Crystal	Space group	Method	Remark	Result
GeV3O9	#108	r2SCAN+U	the magnetic order is undecided	maximum local magnetic moment 0.66 Bohr magnetons; magnetic polarization J 0.00 T; FM stabilisation energy against the most favourable competing order 0.0 meV per magnetic atom
LiPd7	Fm-3m	r²SCAN	the magnetic order is undecided	maximum local magnetic moment 0.25 Bohr magnetons; magnetic polarization J 0.16 T; spin polarization ratio at the Fermi energy (absolute value) 21 %; FM stabilisation energy against the most favourable competing order 2 meV per magnetic atom